| compound | symmetry | system | theory | IP [eV] | expt. |
|---|---|---|---|---|---|
| NiMnO2F2 | P2/c | (010) surface, ending in 2 F over Ni, from the bulk band edges | HSE | 7.61 | - |
| Ca2B2O5 | P212121 | (100) surface, ending in CaO2 (out of Ca2BO4) over B, half a plane of O, BO (out of Ca2BO4), Ca2O3 (out of Ca2BO4), B, half a plane of O, CaBO2 (out of Ca2BO4) and Ca2BO4, from the bulk band edges | HSE | 6.64 | - |
| C18H12Lu2O14 | P-1 | (110) surface, ending in half a plane of H2O2 over H, half a plane of H2O2 and 2 C, from the bulk band edges | HSE | 7.69 | - |
| Ag3PO4(112) | I-42m, tetragonal | O termination above Ag3P, from the bulk band edges | r²SCAN | 6.44 | - |
| Ba2TeSe5(001) | Cm, monoclinic | BaSe2 termination above Te, from the bulk band edges | r2SCAN+rVV10 | 4.50 | - |
| Y3BiO7 | P-1 | (102) surface, ending in 3 O over 3 O and O, from the bulk band edges | r²SCAN | 6.73 | - |
| double perovskite Sr2InIrO6(001) | - | 2 O termination above InIr, from the bulk band edges | HSE | 5.25 | - |
| AgCuCdSiSe4(101) | I-4, tetragonal | half a plane of Cd termination above Se, from the bulk band edges | r²SCAN | 5.13 | - |
| Ba8V7O22(20-1) | C2/m, monoclinic | 2 O (out of BaO2) termination above BaO, VO, Ba (out of BaO2) and O, from the bulk band edges | r2SCAN+U | 3.36 | - |
| Ca3AlSb3(001) | Pnma, orthorhombic | Ca termination above CaSb, from the bulk band edges | HSE | 2.76 | - |
| Mg2NiO3(131) | C2/m, monoclinic | Mg2NiO3 termination above Mg2NiO3, from the bulk band edges | r2SCAN+U | 5.13 | - |
| K2TeOF4(001) | Cmcm, orthorhombic | 2 F termination above K2TeO, from the bulk band edges | HSE | 7.97 | - |
| BaNi(SO4)2(11-1) | C2/m, monoclinic | half a plane of BaO2 termination above SO, from the bulk band edges | HSE | 7.23 | - |
| Zn2SnSiAs4(001) | I-42m, tetragonal | half a plane of Zn termination above 2 As, from the bulk band edges | r²SCAN | 4.50 | - |
| RbCuO2(100) | Cmcm, orthorhombic | RbCuO2 termination above RbCuO2, from the bulk band edges | HSE | 5.31 | - |
| HgCd4S5(01-120) | R3m, rhombohedral | HgCd4S5 termination above HgCd4S5, from the bulk band edges | HSE | 6.40 | - |
| Ba3SrF8(102) | I4/mmm, tetragonal | Ba3SrF8 termination above Ba3SrF8, from the bulk band edges | HSE | 8.18 | - |
| Cu2CdSnSeS3(20-1) | Cm, monoclinic | CdSnS2 termination above Cu2SeS, from the bulk band edges | HSE | 5.44 | - |
| 14H-SiC(10-10) | - | SiC (out of Si5C5) termination above Si3C3 (out of Si5C5) and Si4C4, from the bulk band edges | HSE | 6.22 | SiC (phase not stated): ionisation energy 6.5 eV (approximate value) |
| Sr5CaO6(10-1) | C2/m, monoclinic | Sr5CaO6 termination above Sr5CaO6, from the bulk band edges | r²SCAN | 4.02 | - |
| tetragonal CaTiO3 | I4/mcm | (001) surface, ending in TiO2 over CaO, from the bulk band edges | HSE | 7.23 | - |
| La3SbO7(001) | Cmcm, orthorhombic | 2 O termination above LaSb, from the bulk band edges | r²SCAN | 6.06 | - |
| BaCuTaS4(111) | P21/m, monoclinic | CuS termination above S and S, from the bulk band edges | HSE | 5.86 | - |
| SrSi2B2O8 | Pnma | (101) surface, ending in half a plane of O over Sr, from the bulk band edges | HSE | 7.83 | - |
| K2IrF6(01-11) | P-3m1, trigonal | 2 F termination above F, from the bulk band edges | r²SCAN | 6.49 | - |
| TiFeRhAl(111) | F-43m, cubic | Ti termination above Rh, from the bulk band edges | r²SCAN | 3.21 | - |
| Ag2CuPSe4 | I-4 | (110) surface, ending in Se over AgCu, from the bulk band edges | r²SCAN | 6.01 | - |
| LaCuTeS | P21/c | (011) surface, ending in Te over La, from the bulk band edges | HSE | 4.31 | - |
| Ca2PtRhO6(101) | C2/m, monoclinic | 2 O termination above O, from the bulk band edges | HSE | 6.69 | - |
| Ag2SiS3(010) | P21/c, monoclinic | Ag termination above S, half a plane of S, S, Si and Ag, from the bulk band edges | HSE | 6.34 | - |
| Cs2Li3GaO4(011) | Ibam, orthorhombic | Li termination above O, from the bulk band edges | HSE | 4.20 | - |
| NiCr2S4(100) | C2/m, monoclinic | half a plane of Ni termination above S, from the bulk band edges | r²SCAN | 5.77 | - |